1. BAl2N3 (Cc): r2SCAN shortest bond length from N to its first coordination sphere 1.595 Å, longest N bond length in the first coordination shell 1.909 Å